First-principles data

1. Ti3V2Al in Cmmm: r2SCAN mean atomic volume 15.5 Å^3/atom